RuNbO4 (Cmmm) by optB88-vdW → net spin moment 0.00 μB/atom
ZrAgCu4 (F-43m) by AM05 → density of states N(E) averaged over approximately E_F ± 0.4 eV 0.455 states/eV per atom
TaWMo2P4 (Pmm2), As substituting for P (next to 2 Mo and 4 W), under -0.8% of biaxial strain in the (001) plane (on the ordered crystal's own axes), 12.5% As by rev-vdW-DF2 → density of states N(E) averaged over approximately E_F ± 0.4 eV 0.384 states/eV per atom
α-quartz silica(0001) surface (P3121), 10.9 Å thin film by GGA-PBEsol → mean nearest-neighbour (NN) spacing 1.599 angstrom, geometric slab thickness excluding atomic radii 10.00 angstrom, smallest interatomic separation 1.525 angstrom
wurtzite gallium arsenide(10-10) surface (P63mc), 13.9 Å thin film by bond-order (force field) → E_surf 0.94 J/m^2 [experiment: GaAs (F-43m): surface energy 0.87 J/m² ((110) face, fracture energy, fracture experiments)]
alpha-quartz GeO2 (P3221), (10-11) surface, 10.5 Å film by HSE06@PBE → ionization potential (IP) 8.96 eV
Hf2MoWO10 (Cm) by r2SCAN meta-GGA → formation energy -2.74 eV/atom
CdZn4Se5(100) surface (I-4m2), 8.2 Å thin film by SevenNet-l3i5 (machine-learned potential) → E_surf 0.33 J/m^2
Sn6Ge3Si5 (P1), neutral Sn vacancy (site 6 of 6), 28-atom cell, from the pure elements by MACE-MPA-0 (machine-learned potential) → E_form 0.50 eV
4H-tin diselenide, isolated sheet, 2 monolayers by HSE06@PBE → CBM depth below vacuum 5.14 eV [experiment: SnSe2 (P-3m1): electron affinity 5.18 eV (n-type)]
ScZnAlO4 (R3m), neutral Zn vacancy, 28-atom cell by GGA-PBEsol → theoretical largest energy gap near the Fermi level 3.546 eV, theoretical energy gap between occupied and unoccupied states 0.000 eV
Si2CGe (R3m) by GGA-PBE → density of states N(E) averaged over approximately E_F ± 0.2 eV 0.226 states/eV per atom, average v_F 6.975 10⁵ m/s